Formula, Space group, System, experimental value, Functional, Remark, Specific surface energy [J/m^2]
CuV2O6 (copper metavanadate), P21/c, (001) slab, -, r²SCAN, -, 0.65
Pd5Au4Sn, P4/m, (121) surface, -, r²SCAN, -, 1.17
SrSnTe2(010) slab, Pm, -, -, r²SCAN, -, 0.37
hcp cadmium(10-12) slab, P63/mmc, -, Cd (phase not stated): mean surface energy = 0.675 J/m² (563 to 573 K), r²SCAN+rVV10, perhaps lowered by a distortion, 0.76
CaTa2O6, Pmc21, (100) surface, -, r²SCAN, -, 1.29
TaMnAl(100) slab, Cmcm, -, -, r²SCAN, -, 2.27
Ti6O7N3(110) slab, Cm, -, -, r²SCAN, -, 0.99
CuAl3O6(10-14) slab, R-3, -, -, r²SCAN+U, -, 1.67